Simulation summary

[PBEsol on HSE06 geometries] wurtzite GaN (space group P63mc), Al on Ga's site next to a vacancy of Ga, charge 0, spin 3/2, about Cs symmetry, nucleus: N with 3 Ga at 1.91 to 1.92 Å, 3.49 Å from the atom with the most spin: isotropic ¹⁴N hyperfine coupling a = 8.54 MHz, axial ¹⁴N hyperfine coupling b (A∥ = a + 2b) = 8.74 MHz, quadrupole coupling eQVzz/h of ¹⁴N = 2.07 MHz, net spin on the atom (in its Voronoi cell) = 0.587 electrons
[PBEsol at r²SCAN's lattice] sinoite (disilicon dinitride oxide), antisite N on the O sublattice paired with antisite N on the O sublattice, charge +2, C1 but nearly Cs symmetry, local vibrational mode: the 2nd highest of 2, in a phonon gap (remark: its lab check passed, but had no case like this): harmonic wavenumber = 828 cm-1
[rev-vdW-DF2//r²SCAN+rVV10] clean MgO(100) slab, reaction Mg(HCOO)* + HCOOH(g) → Mg(HCOO)2* + H* (on O) at a top Mg atom (originally bonded to 5 O), cell area 1.41 nm² (remark: not checked against measurements; a state may be metastable): reaction energy of the ligand's uptake = -0.71 eV
[DFT (r2SCAN)] monoclinic HfO2 (space group P21/c), C on O's site next to Y on Hf's site, charge +3, at a 3-fold site of O, C1 symmetry: mean distance from C to 2 O neighbours (for the defect's C) = 1.290 Å, net spin moment = 0 μB
[unimolecular rate theory on r²SCAN-D4//PBE0-D3(BJ)] gaseous MoOBr2, N2 bath gas at 100 Pa, reactant at 10 Pa (remark: the same calculation in ωB97M-V missed its lab check on main-group rates): log10 of an upper bound on the total one-step unimolecular decomposition rate in s⁻¹ (100 °C) = -38.3, log10 of an upper bound on the total one-step unimolecular decomposition rate in s⁻¹ (200 °C) = -27.6, log10 of an upper bound on the total one-step unimolecular decomposition rate in s⁻¹ (300 °C) = -20.7, log10 of an upper bound on the total one-step unimolecular decomposition rate in s⁻¹ (400 °C) = -15.9
[LC-ωPBE-D3(BJ)/SMD//B3LYP-D4] aqueous reaction between the OH⁻ anion and SiF3-H that breaks the Si–H bond, with 3 extra explicit water molecules and 1 M etchant, via an associative route (remark: this method missed its lab check; the change with temperature is unreliable): log10 of the Eyring rate per bond in s⁻¹ (80 °C, 1 mol/L of etchant) = -1.5
[PBEsol + a Boltzmann size-effect model] Ru2Si (space group Pnma), orientation-averaged, single crystal, diffuse surface scattering (p = 0) (remark: not checked against measurements; its bulk resistivity comes from a calculation that missed its lab check): square-wire resistivity at 295 K (5 nm wide) = 64.9 μΩ cm, square-wire resistivity at 295 K (10 nm wide) = 51.2 μΩ cm, square-wire resistivity at 295 K (20 nm wide) = 44.6 μΩ cm, square-wire resistivity at 295 K (50 nm wide) = 40.8 μΩ cm
[DFT (r2SCAN)] bixbyite In2O3 (space group Ia-3), Hf on In's site next to interstitial O, charge +1, C1 symmetry: bond length O-O (at the defect) = 1.478 Å, net spin moment = 0 μB
[DFT (LDA)] tetragonal P42/nmc HfO2 with Pb substituting 6.25% of the cation sites and charge-compensating vacancies on 3.12% of the O sites, fully relaxed, single Hf30Pb2O62 SQS (remark: the same calculation in r2SCAN+rVV10 missed its lab check; the tetragonal cell is distorted, and is tetragonal only on average): mean static permittivity (at fixed strain) = 27.3, lowest principal static permittivity (at fixed strain) = 24.5, middle principal static permittivity (at fixed strain) = 26.4, highest principal static permittivity (at fixed strain) = 31.1
[DFT (LDA)] layered hexagonal (held flat) AlN with Zn on 8.33% of the cation sites and Si on 8.33% of the cation sites, clamped to the wurtzite phase's (0001) plane at +3% biaxial strain, one quasi-random Al40Zn4Si4N48 cell (remark: not checked against measurements): energy relative to the wurtzite film = 216.3 meV per formula unit
[ωB97M-V//ωB97X-D3(BJ)] gaseous CF2I, name: difluoroiodomethyl radical: adiabatic ionization energy = 8.02 eV
[rev-vdW-DF2//r²SCAN+rVV10] bare m-WO3(001) surface, etch step CH3Cl(g) → CH3 (on 1 O) + Cl (on 1 W) (CH3Cl breaking its C-Cl bond), cell area 1.08 nm² (remark: not checked against measurements): adsorption energy before reaction (negative if bound) = -0.58 eV, reaction energy (from the separated reactants to the product) = -0.24 eV
[r²SCAN-D4/SMD//B3LYP-D4 with no outer waters and a literature proton hydration energy] [W(OH)2(H2O)4]2+ = [W(OH)3(H2O)3]+ + H+ (aqueous) (remark: the same calculation in ωB97M-V/SMD missed its lab check; the method's mean absolute error on like measurements is 4.0 log units): pKa at 25 °C = -3.5
[rev-vdW-DF2] atomic hydrogen overlayer on the Ni/Si-terminated (010) surface of NiSi (b < a < c setting), A = 1.16 nm² (remark: not checked against measurements; the surface itself rearranges; at best metastable in rev-vdW-DF2; may be far too high, as forms that rebuild the surface were set aside): mean formation energy per adsorbate (20.8 per nm², against H2(g)) = -0.06 eV
[ωB97M-V//ωB97X-D3(BJ)] gas-phase dissociative electron attachment e⁻ + AlH(NMe2) → AlH⁻ + NMe2 (remark: not checked against measurements): thermochemical threshold energy at 0 K = 2.25 eV
[optB86b-vdW] PtSe2 on GaSe (antiparallel heterobilayer, AbbA AcB stacking), sites labeled bottom to top, uppercase for anions and lowercase for cations, strained to the same lattice parameter (remark: not checked against measurements): electrostatic potential step (vacuum above minus below) = -96.5 mV